DFT results

formula & space group & method & theoretical volume deformation potential a$_V$ of the bandgap [eV] & dE_g/dP [meV per GPa] & theoretical volume deformation potential of the minimum direct band gap [eV] \\
\hline
Sr$_3$BiN & Pm-3m & DFT (r2SCAN) & 1.66 & -34.7 & 1.66 \\